At the HSE06 on r²SCAN geometries level, an O atom (bonded to 1 In and 3 Zn; 3.09 Å from the defect) at an O vacancy holding two H (charge 0; as two H on metals; the missing O was bonded to 2 In and 2 Zn; nearest metals Zn at 1.9 Å, In at 2.4 Å, Zn at 2.6 Å, In at 2.8 Å and Zn at 3.0 Å) in amorphous In-Zn oxide (In:Zn = 1:2) (remark: such values missed their lab check; a learned potential made the glass) shows a ¹⁷O quadrupole coupling constant (C_Q) of -1.18 MHz. At the LAK on r²SCAN geometries level, an O atom (bonded to 3 Ga; 2.93 Å from the defect) at interstitial H (charge +1; as a hydroxyl; nearest metals Ga at 2.3 Å, Ga at 2.6 Å, Ga at 2.7 Å, Ga at 3.1 Å and Ga at 3.3 Å) in amorphous Ga-Zn oxide (Ga:Zn = 2:1) (remark: such values missed their lab check; a learned potential made the glass; includes a lasting rearrangement of the glass) shows a ¹⁷O quadrupole coupling constant (C_Q) of 5.19 MHz. According to HSE06 on r²SCAN geometries, an O atom (bonded to 1 In and 2 Zn; to 2 In and 2 Zn without the defect; 3.00 Å from the defect) at an O vacancy holding one H (charge +1; as H on metal; the missing O was bonded to 1 Ga and 3 Zn; nearest metals Zn at 1.8 Å, Zn at 2.0 Å, Zn at 2.3 Å, Ga at 2.9 Å and Zn at 3.4 Å) in amorphous In-Ga-Zn-O (In:Ga:Zn = 2:1:3) (remark: such values missed their lab check; a learned potential made the glass) has a ¹⁷O quadrupole coupling constant (C_Q) of 2.97 MHz. At the HSE06 on r²SCAN geometries level, an O atom (bonded to 1 In and 3 Zn; 3.85 Å from the defect) at an O vacancy (charge 0; the missing O was bonded to 4 Zn; nearest metals Zn at 1.6 Å, Zn at 1.9 Å, Zn at 1.9 Å, Zn at 3.0 Å and In at 3.6 Å) in amorphous In-Ga-Zn oxide (In:Ga:Zn = 1:1:4) (remark: such values missed their lab check; a learned potential made the glass) shows a ¹⁷O quadrupole coupling constant (C_Q) of -2.60 MHz. At the HSE06 on r²SCAN geometries level, an O atom (bonded to 3 Ga; 2.58 Å from the defect) at interstitial H (charge -1; as H on metal; nearest metals Ga at 1.5 Å, Ga at 2.5 Å, Ga at 3.0 Å, Ga at 3.1 Å and Ga at 3.3 Å) in amorphous In-Ga-O with In:Ga = 1:2 (remark: such values missed their lab check; a learned potential made the glass; usually not the lowest form at this charge) shows a ¹⁷O quadrupole coupling constant (C_Q) of 5.86 MHz. At the LAK on r²SCAN geometries level, an O atom (bonded to 2 Ga and 2 Zn; 2.59 Å from the defect) at interstitial H (charge -1; as H on metal; nearest metals Zn at 1.6 Å, Ga at 1.7 Å, Ga at 3.1 Å, Zn at 3.2 Å and Zn at 3.4 Å) in amorphous Ga-Zn-O with Ga:Zn = 1:5 (remark: such values missed their lab check; a learned potential made the glass; usually not the lowest form at this charge) shows a ¹⁷O quadrupole coupling constant (C_Q) of 2.80 MHz. At the r2SCAN level, an O atom (bonded to 4 In; 3.05 Å from the defect) at an O vacancy (charge 0; the missing O was bonded to 2 In and 1 Zn; nearest metals In at 1.2 Å, In at 2.1 Å, Zn at 2.2 Å, Zn at 3.1 Å and In at 3.4 Å) in amorphous In-Zn-O with In:Zn = 5:1 (remark: such values missed their lab check; a learned potential made the glass) shows a ¹⁷O quadrupole coupling constant (C_Q) of 3.56 MHz and a quadrupolar asymmetry parameter ηQ of 0.37. At the LAK on r²SCAN geometries level, an O atom (bonded to 2 In, 1 Ga and 1 Zn; to 1 In, 1 Ga and 1 Zn without the defect; 3.34 Å from the defect) at an O vacancy (charge +2; the missing O was bonded to 1 In and 2 Ga; nearest metals Ga at 1.7 Å, In at 2.3 Å, Ga at 2.9 Å, Ga at 3.0 Å and In at 3.5 Å) in amorphous In-Ga-Zn oxide (In:Ga:Zn = 3:2:1) (remark: such values missed their lab check; a learned potential made the glass) shows a ¹⁷O quadrupole coupling constant (C_Q) of 2.35 MHz.